Computed values

PbSnS2 (space group R-3m); DFT (r2SCAN); heat of formation: -0.55 eV atom⁻¹
ordered ZnS0.25Se0.75 (space group Cm, monoclinic), biaxially strained by -1% in the (001) plane; B1WC; computed band gap: 2.39 eV
Na2BaSnO4 (space group I-42m); DFT-PBEsol; static dielectric constant κ: 14.9
TiPt2Se4Te2 (space group P-3m1, trigonal), uniaxially strained by -1% along [11-20]; rVV10 (remark: without LO-TO splitting); highest optical phonon frequency at Γ: 251 1/cm
Mg7CdO8 (space group R-3m); sX-LDA; computed band gap: 3.88 eV
Ga2SiTe (space group I-42d, tetragonal); PET-OMat-S (machine-learned potential); volume: 26.7 Å3/atom
GaBrI2 (space group P-1, triclinic), pressure: 4 GPa; r2SCANh; computed direct gap E_g,dir: 2.662 eV
CaYC4 (space group Cmmm, orthorhombic), uniaxially strained by +3% along [001]; DFT (r2SCAN); min. optical phonon freq. at Γ (imag. as negative): 97.84 1/cm
TiTaSi4 (space group F222, orthorhombic); DFT (r2SCAN); electronic density of states near the Fermi level (within about 0.2 eV): 0.246 states/eV per atom; unscreened plasma energy averaged over polarisation directions: 4.350 eV; product of resistivity and electron mean free path, averaged over directions: 20.44 10⁻¹⁶ Ω m²
ordered Ta2Ge0.5Si0.5 (space group I422, tetragonal); DFT-PBEsol; heat of formation: -0.46 eV atom⁻¹
Ba4O3 (space group P-43m), +1.2% biaxial strain in the (111) plane; r2SCAN+D3(BJ); volume: 31.7 Å3/atom
NaAgTe (space group Cmme, orthorhombic); PBEsol+D3(BJ) (remark: doubtful: it relaxed to a cell whose proportions differ from the given one's by over 8%); heat of formation: -0.29 eV atom⁻¹
MgScPtAg (space group F-43m, cubic); DFT-PBEsol (remark: without LO-TO splitting); highest optical phonon frequency at Γ: 270 1/cm
GaSb3Se3Te3 (space group Pm, monoclinic); rVV10 (remark: without LO-TO splitting); highest optical phonon frequency at Γ: 186 1/cm
Hg3Se2Te (space group P3m1); PBEsol+D3; heat of formation: -0.15 eV atom⁻¹
SbTeCl (space group C2/m, monoclinic); rVV10; min. optical phonon freq. at Γ (imag. as negative): 40.33 1/cm